Calculated properties

Li2IrBr2Cl4 (#2); rev-vdW-DF2; density of states within about 0.2 eV of the Fermi level 0.791 states/eV per atom
sulfur (S) (#139), P = 1 GPa; HSE06+D3(BJ); density of states within about 0.2 eV of the Fermi level 0.239 states/eV per atom; mean Fermi velocity 11.69 10⁵ m/s
BaLaTi2S5 (P4/mmm); DFT-r2SCAN; density of states within about 0.2 eV of the Fermi level 0.443 states/eV per atom; shear modulus (Hill average) 40.54 GPa; Young's modulus (Hill average) 103.4 GPa; elastic constant C11 170.1 GPa; elastic constant C12 69.09 GPa; elastic constant C13 30.78 GPa
ordered Hf0.5Zr0.5B2 (#191), ε_biax = -3% in the (10-10) plane, all other strains zero; HISS; density of states within about 0.2 eV of the Fermi level 0.082 states/eV per atom; energy relative to the unstrained cell 42.24 meV/atom; mean in-plane stress, positive in tension -24.23 GPa